Simulation summary

We ran DFT-PBEsol on a (10-10) film of Nb2RuAl3 (about 13 Å thick (on the ordered crystal's own axes)) and found that its lattice constant a is 5.162 Å, its lattice constant b is 7.929 Å, its mean distance to the nearest neighbour is 2.608 Å and its height between the outermost atoms is 12.18 Å.
When the Cd_Zr defect in cubic ZrC (doped with 25% cadmium) is calculated with DFT-r2SCAN, the lattice constant a is 4.734 Å, the mean distance from the doped site to its 6 nearest neighbours is 2.367 Å and the change in volume per atom is 1.456 %.
When Ag substituting for In in AuCu3In (C2/c) (1 in 6) is calculated with DFT-r2SCAN, the lattice constant a is 6.917 Å, the lattice constant b is 12.73 Å, the lattice constant c is 4.117 Å, the mean distance from the doped site to its 13 nearest neighbours is 2.785 Å and the change in volume per atom is -0.728 %.
We ran DFT-r2SCAN on Hf7Nb12Mo2W7C21 (R3) (far pair) and found that its lattice constant a is 8.300 Å, its lattice constant c is 30.49 Å and its shortest distance between the two Mo atoms is 6.803 Å.
We ran DFT-r2SCAN on the Tl_Sn defect in rock salt SnSe (substituted fraction x = 1/16) and found that its lattice constant a is 6.022 Å, its mean distance from the doped site to its 6 nearest neighbours is 3.107 Å and its change in volume per atom is 0.000 %.
We ran DFT-PBEsol on vanadium at a substitutional site (12-fold site) in A15 W (substituted fraction x = 1/32) and found that its lattice constant a is 5.023 Å, its mean distance from the doped site to its 12 nearest neighbours is 2.786 Å and its change in volume per atom is -0.558 %.
We ran DFT-r2SCAN on Ta substituting for Ti in Ti2ZnSn (I4/mmm) (1 in 18) and found that its lattice constant a is 4.050 Å, its lattice constant c is 8.313 Å, its mean distance from the doped site to its 12 nearest neighbours is 2.892 Å and its change in volume per atom is 0.165 %.
When trigonal Co12WNb2Ta (P3m1, #156) is calculated with DFT-r2SCAN, the lattice constant a is 5.100 Å and the lattice constant c is 8.197 Å.
When Ti substituting for Sn in Sr2SnO4 (Cmce) (1 in 4) is calculated with DFT-HSE06, the lattice constant a is 5.659 Å, the lattice constant b is 12.51 Å, the lattice constant c is 5.726 Å, the mean distance from the doped site to its 6 nearest neighbours is 1.965 Å and the change in volume per atom is -2.256 %.
When the Be_Mg defect in orthorhombic CdMg2S2Se (Cmc2_1, #36) (substituted fraction x = 1/12) is calculated with DFT-HSE06, the lattice constant a is 12.34 Å, the lattice constant b is 7.080 Å, the lattice constant c is 6.619 Å, the mean distance from the doped site to its 4 nearest neighbours is 2.206 Å and the change in volume per atom is -2.415 %.
We ran DFT-HSE06 on the Se_O defect (site 7 of 8) in triclinic ZrSrP2O8 (P-1, #2) (substituted fraction x = 1/32) and found that its lattice constant a is 5.212 Å, its lattice constant b is 7.975 Å, its lattice constant c is 8.011 Å, its mean distance from the doped site to its nearest neighbour is 2.120 Å and its change in volume per atom is 4.043 %.
When the S_Se defect in rhombohedral In3Se2 (R-3m, #166) (substituted fraction x = 1/14) is calculated with DFT-r2SCAN, the lattice constant a is 4.090 Å, the lattice constant c is 27.80 Å, the mean distance from the doped site to its 6 nearest neighbours is 2.908 Å and the change in volume per atom is -0.504 %.
We ran DFT-PBEsol on MgFeRh4Al2 (P4/mmm) and found that its lattice constant a is 4.225 Å and its lattice constant c is 5.990 Å.
When BaAgAlGe2 (I-4m2) is calculated with DFT-r2SCAN, the lattice constant a is 4.558 Å and the lattice constant c is 10.92 Å.
We ran DFT-r2SCAN on monoclinic In5CsS8 (C2/m, #12) and found that its lattice constant a is 19.19 Å, its lattice constant b is 3.890 Å and its lattice constant c is 9.391 Å.
When HfCu2Si2 (I4/mmm) is calculated with DFT-r2SCAN, the lattice constant a is 3.713 Å, the lattice constant c is 10.17 Å, the density is 8.567 g/cm³, the mean distance to the nearest neighbour is 2.409 Å and the shortest distance between two atoms is 2.260 Å.